Simulation summary

[r²SCAN] orthorhombic GaMg2SbN4 [Pmc2_1]: incompressibility = 140 GPa
[PET-OMat-S (machine-learned potential)] trigonal CoAuCuSn3 intermetallic [P-3m1]: incompressibility = 87 GPa
[N12] monoclinic Hg4CdZnS2Se4 [Cm]: incompressibility = 52 GPa
[rVV10] monoclinic yttrium gallium iodide (YGaI4) [C2/m]: incompressibility = 15 GPa